Computed values

Calculations on Hf2RhPd in C2/m with DFT (r2SCAN) yield a resistivity–mean free path product along the worst axis of 16.5 ×10⁻¹⁶ Ω m².